[r²SCAN] Cd4ZnS2Se3 (Imm2): atomic volume = 26 Å³/atom
[r²SCAN] tetragonal Al1 Bi5 In4 (I-4, no. 82): atomic volume = 37 Å³/atom
[r²SCAN] Ru (ruthenium metal): elastic stiffness coefficient c13 = 188.4 GPa, elastic stiffness coefficient c33 = 699.0 GPa, elastic stiffness coefficient c44 = 200.7 GPa, νH = 0.242, longitudinal acoustic velocity (polycrystalline average) = 7.094 km/s, vt (polycrystal) = 4.138 km/s [measured: C13 168 GPa (hcp, 300 K), C33 624.2 GPa (hcp), C44 180.6 GPa (hcp), Poisson's ratio 0.25 (hcp, 298 K, annealed), longitudinal speed of sound 6530 m/s (hcp, 293 K), transverse speed of sound 3740 m/s, or 3.74 km/s (hcp)]
[PET-MAD-S 1.6 (machine-learned potential)] tetragonal Hg2 Pb1 S4 Zn1 (I-42m, no. 121): Γ-point frequency of the computational cell's topmost phonon branch = 301.4 cm⁻¹, PbHg3S4–PbZn3S4 mixing energy (I-42m endmembers as reference) = -16.23 meV per atom
[HSE06] tetragonal La2 Mg1 N1 Zn1 (P4/mmm, no. 123), at 3 GPa (remark: without LO-TO splitting): top zone-centre optical mode = 560 cm⁻¹
[rev-vdW-DF2] TiWCN (I41md): near-Fermi-level density of states (DOS, window half-width ≈ 0.2 eV) = 0.496 states/eV per atom
[LDA] trigonal Cl6 Cs1 In1 Zn1 (P312, no. 149) (remark: doubtful): orientationally averaged effective hole mass (harmonic average) = 2.975 m₀
[LDA] orthorhombic C1 Pb1 Si4 (Imm2, no. 44): atomic volume = 19 Å³/atom
[SG4] tetragonal Cl1 Cs1 F1 (I4/mmm, no. 139): enthalpy of formation = -1.8 eV atom⁻¹
[PBEsol] hexagonal Cu5 Sc1 (P6/mmm, no. 191): product of resistivity and electron mean free path in the ab plane = 13.68 10⁻¹⁶ Ω m², (ρλ)_c = 6.104 10⁻¹⁶ Ω m², νH = 0.321, longitudinal acoustic velocity (polycrystalline average) = 5.314 km/s, vt (polycrystal) = 2.727 km/s, Debye temperature derived from elastic moduli = 382.1 K
[WC] InGaBP3 (P3m1), +1% biaxial strain in the (0001) plane, other dimensions held: computed direct band gap = 0.167 eV
[PET-OMat-S (machine-learned potential)] MgSiO3 (Ibam), +3.38% shear strain between [001] and [010]: E_strained − E_unstrained = 2.634 meV per atom, tangential stress = 1.718 GPa